AlB4P4Sb in I-4 by PBEsol → ε(0) 12
SnTlAgCl3F3 in P1 by PBEsol → ε(0) 9
NbLaBa2O6 in I4/m by r2SCAN+D3(BJ)-ATM → ε(0) 49; vs measured: NbLaBa2O6 (phase not stated): static permittivity 37.4 (ceramic, at 7.2 GHz)
KBrF2 in P6_3/mmc by LDA → ε(0) 5